Calculated properties

According to DFT-r2SCAN, a neutral native Ag interstitial in La$_{2}$YAg (C2/m, no. 12) (32-atom cell) has a max. displacement of host atoms of 0.438 angstrom.